Simulation summary

Y5Rh2In4 in Pbam, neutral Y vacancy, site 2a at 0 0 0, Y-rich by r²SCAN -> formation energy 1.95 eV
Cd₃TeS₂ in #43, tellurium antisite on the cadmium site, site 16b at 0.02 0.08 0.51 by DD-RSH-CAM -> transition level above valence band (+2/+1) 0.61 eV, transition level below conduction band (+2/+1) 1.49 eV, transition level above valence band (+1/0) 1.09 eV, transition level below conduction band (+1/0) 1.01 eV, transition level above valence band (0/-1) 1.77 eV, transition level below conduction band (0/-1) 0.33 eV
IrSbAs in P21/c, interstitial H by r2SCAN with HSE06 band edges -> transition level above valence band (+1/-1) 1.11 eV, transition level below conduction band (+1/-1) 0.16 eV
Y2V2O7 in P-1, (010) surface, ending in O over YO, from the bulk band edges by r2SCAN+U -> electron affinity 3.07 eV